Formula & System & Theory & Remark & E$_{coads}$ (both molecules before reaction, negative when bound) [eV] \\
\hline
α-cristobalite SiO$_2$(101) surface with 4.9 single silanols/nm² & etch step (*O)HfF3 + HF(g) + H2O(g) → *OH + HfF4(g) + H2O(g) (HF breaking the last Hf-O back bond, with H2O as the proton's relay; once the site has reacted with 2 HF; Hf in place of the reacting Si atom; the site also has a dative bond to *OH), 1.63 nm² surface cell & HSE06-D3(BJ)//r2SCAN+rVV10 & not checked against measurements; a lower adsorbed state, with the proton already passed, may exist; the reference surface relaxed to a lower form & -1.30 \\